Calculated properties

* HfZr2PtAu2Al3 (space group Amm2, No. 38), -4.5% biaxial strain parallel to (001), zero out-of-plane strain: optB88-vdW D(E) averaged from about 0.2 eV below to about 0.2 eV above EF 0.363 states/eV per atom, E_strain 88.49 meV/atom, mean in-plane stress σ∥ (positive = tensile) -19.09 GPa
* FeTi2Si2 (space group P4/mbm), +0.5% biaxial strain in the (100) plane: PBEsol D(E) averaged from about 0.2 eV below to about 0.2 eV above EF 0.615 states/eV per atom, spin polarization around the Fermi energy -11.65 %, largest local magnetic moment (spin contribution) 0.894 μB, E_strain 0.464 meV/atom, mean in-plane stress σ∥ (positive = tensile) 1.452 GPa
* Hf6C (space group P-31m, No. 162): PET-OMAD-S (machine-learned potential) E_form -0.26 eV/atom
* CdHg3Zn4Se8 (space group P3m1, No. 156): HSE06 calculated band gap Eg 0.69 eV